Computed values

Crystal	Space group	Theory	Density [g/cm³]	Energy above competing phases [meV/atom]	Cohesive energy [eV/atom]	States at Fermi level [per eV per atom]
CuPt5RuNi5	Pmmm, No. 47	r2SCAN meta-GGA	15.13	50	5.23	0.86